Calculated properties

1. TaNbPd (space group P4/mbm), (1+1) SL: WC (remark: doubtful) optical extinction coefficient at a wavelength of 589 nm 3.967